First-principles data

At the hybrid DFT (HSE06) level, a V$_\text{P}$-Cd$_\text{Ga}$ pair in 3C-gallium(III) phosphide (charge +1, spin 1/2, about Cs symmetry, nucleus: Ga with 4 P at 2.36 to 2.39 Å, 3.7 Å from the atom with the most spin, mean of 2 alike) (remark: this charge is never the stable one) shows a site spin magnetisation (Voronoi-cell integration) of 0.007 electrons, an atomic s spin population ρ$_s$ (PAW sphere) of 0.002 electrons, an atomic p spin population ρ$_p$ (PAW sphere) of 0.003 electrons and a d-projected spin magnetization within the atom's PAW sphere of 0.001 electrons. According to DFT (LDA), a bilayer of ZrSSe (Se-Zr-S from the bottom) on ZrS2 in AbC AbC stacking (sites lettered from the bottom, anions in capitals, strained to a common lattice) (remark: not checked against measurements) has a theoretical VBM–CBM gap of 0.3 eV.